crystal	space group	functional	remark	enthalpy of mixing ΔH_mix from the P4/nmm end members BaCuTe2 and PbCuTe2 [meV/atom]
Ba3PbCu4Te8	I4mm	HSE	doubtful: it includes the strain energy of another functional's geometry	-5.698
BaPb3Cu4Te8	I4mm	GGA-PBEsol	doubtful: the cell and its end members may not have kept one structure	-3.434
BaPbCu2Te4	Imma	HSE	doubtful: it includes the strain energy of another functional's geometry	-9.787